Simulation summary

crystal  space group  theory  remark  result
trigonal Cs3Na2ZnF9  P-3m1  r²SCAN  -  nearest-neighbour bond length d(Zn–F) 1.94 Å; nearest-neighbour bond length d(Na–F) 2.25 Å; nearest-neighbour bond length d(Cs–F) 3.05 Å
Sr3Cu2Sc2O5S2  I4/mmm  r2SCAN shifted to the HSE06 gap  -  n(E ⊥ c) at 589 nm 2.31; RI at 589 nm (along c) 2.24
SrSbS2I  P21/m  r2SCAN+rVV10  -  hole effective mass mh* at 6° to the [101] axis 0.41 m_e; b-axis hole effective mass 1.6 m_e; hole effective mass mh* at 17° to the [10−1] axis 5.0 m_e
Cs4NaNp3O12  Immm  r²SCAN  -  me* (DOS) 17 m_e; electron effective density of states (Nc) at room temperature 1.7e+21 cm⁻³; energy of the next same-spin conduction band above the lowest conduction band 0.53 eV; spin splitting between the conduction band edges 0.01 eV; DOS effective mass m*_DOS (holes) 14 m_e; valence band effective density of states Nv at room temperature 1.3e+21 cm⁻³
KRhTeO6  P312  r2SCAN shifted to the HSE06 gap  -  n(E ⊥ c) at 589 nm 2.14; RI at 589 nm (along c) 2.12
tetragonal SrSnSe2  P4/mmm  r2SCAN+rVV10  -  theoretical electronic band gap 0.12 eV
monoclinic Pd5Au5Al2  C2/m  r²SCAN  -  plasma energy ħω_p 5.48 eV; root-mean-square Fermi velocity 7.56 ×10⁵ m/s; ρ0 × λ 13.3 ×10⁻¹⁶ Ω m²; ħω_p,min 5.03 eV; max. plasma freq. 5.88 eV; figure of merit ρλ along the optimal transport axis 12.4 ×10⁻¹⁶ Ω m²
monoclinic Sc2Mg3Pt4  C2/m  r²SCAN  -  real relative permittivity (n² − k²) at 633 nm -11; ε″(633 nm) 15
NaUPd6  P4/mmm  r²SCAN  -  magnetization M 0.22 μB/atom
Ti2NbAu  P4/mmm  r²SCAN  -  imaginary part of the interband dielectric function at 0.5 eV 70; imaginary part of the interband dielectric function at 0.75 eV 56; imaginary part of the interband dielectric function at 1 eV 42; imaginary part of the interband dielectric function at 1.25 eV 25; imaginary part of the interband dielectric function at 1.5 eV 29; imaginary part of the interband dielectric function at 2 eV 21
tetragonal Sr2LaPd2  P4/mbm  r²SCAN  -  cell volume per atom 29.1 A^3/atom
hexagonal ZrRu6P4  P-6m2  r²SCAN  metallic, and in good metals electrons carry most of the heat  electron thermal conductivity ke at room temperature (WF law) 12 W/m-K; bulk modulus divided by modulus of rigidity 2.47; vl 6.68 km/s; transverse elastic wave velocity vt 3.43 km/s; average sound velocity 3.84 km/s; Debye temp. 478 K; minimum lattice thermal conductivity κ_min 1.3 W/m-K
monoclinic Tl2Pt5S6  P21/c  r2SCAN shifted to the HSE06 gap  -  refractive index (589 nm, nearly ⊥ ab plane) 4.03; b-axis refractive index at 589 nm 4.35; principal refractive index at 589 nm (5° from a) 4.64
monoclinic RbSc5S8  C2/m  r²SCAN  -  nearest-neighbour bond length d(Sc–S) 2.50 Å; nearest-neighbour bond length d(Rb–S) 3.50 Å
RbKNaBr3  P21/m  r2SCAN+rVV10 shifted to the HSE06 gap  -  photon energy hν at the 1 per micron onset of direct absorption 5.32 eV; theoretical offset of the absorption onset above the band gap 0.21 eV; photon energy hν at the 10 per micron onset of direct absorption 6.15 eV; α_dir(589 nm) 0.00 per μm; limiting efficiency of a 0.5-micrometre-thick solar cell based on the direct absorption spectrum 0.0 %
CaLa3Co  Pm-3m  r²SCAN  -  Ca 3d PDOS at EF (states/eV/Ca atom) 0.49; La 5d PDOS at EF (states/eV/La atom) 1.39; La 4f PDOS at EF (states/eV/La atom) 0.13; Co 3d PDOS at EF (states/eV/Co atom) 0.27